First-principles data

When the reaction SiH2I* → SiHI* + H* on Mo(110) is calculated with rev-vdW-DF2 (remark: this method missed its lab check), the activation barrier from the adsorbed reactant is 0.11 eV. We ran r²SCAN+rVV10//rev-vdW-DF2 on the loss of the N(CH$_3$)$_2$ ligand from Al(N(CH$_3$)$_2$)F$_2$* to form AlF$_2$* and N(CH$_3$)$_2$* on the Al-terminated (110) surface of Al$_3$Ta (remark: the same calculation in rev-vdW-DF2 missed its lab check) and found that its activation barrier from the adsorbed reactant is 1.18 eV and its energy of the transition state relative to the gas-phase reactant is -1.85 eV.